Computed values

| compound | space group | system | theory | result |
|---|---|---|---|---|
| As3 Ga4 In1 P2 | Imm2 | -2% uniaxial strain along [010] | HSE | theoretical smallest direct gap 1.503 eV; energy relative to the unstrained cell 3.825 meV/atom; uniaxial stress, positive in tension -2.561 GPa |
| C1 In2 S1 | I-42d | - | r²SCAN | theoretical smallest direct gap 0.964 eV |